{"formula": "Ho2CuB4O10", "sg": "P21/c", "xc": "r²SCAN", "Ho rms displacement from equilibrium along a, ⟨u_a²⟩^(1/2), at 298 K [Å]": 0.062, "rms vibrational amplitude of Ho in the b direction at 298 K [Å]": 0.056, "root-mean-square displacement of holmium along the c axis at 298 K [Å]": 0.054, "Cu rms displacement from equilibrium along a, ⟨u_a²⟩^(1/2), at 298 K [Å]": 0.058, "rms vibrational amplitude of Cu in the b direction at 298 K [Å]": 0.083, "root-mean-square displacement of copper along the c axis at 298 K [Å]": 0.058}
{"formula": "orthorhombic Sm2TiO5", "xc": "r²SCAN", "Sm rms displacement from equilibrium along a, ⟨u_a²⟩^(1/2), at 298 K [Å]": 0.068, "rms vibrational amplitude of Sm in the b direction at 298 K [Å]": 0.060, "root-mean-square displacement of samarium along the c axis at 298 K [Å]": 0.067, "Ti rms displacement from equilibrium along a, ⟨u_a²⟩^(1/2), at 298 K [Å]": 0.060, "rms vibrational amplitude of Ti in the b direction at 298 K [Å]": 0.063, "root-mean-square displacement of titanium along the c axis at 298 K [Å]": 0.061}